Calculated properties

HfZr3Sb2P2 [P3m1] by rev-vdW-DF2 => mean density of states in a window of roughly ±0.4 eV centred on E_F 0.304 states/eV per atom